Calculated properties

BHOC(CH₃)(CHC(CH₃)(O))* → BH* + acac* on Ni(111), acac: acetylacetonate | r²SCAN+rVV10//rev-vdW-DF2 (remark: the same calculation in rev-vdW-DF2 missed its lab check) | forward activation barrier from the adsorbed reactant 1.17 eV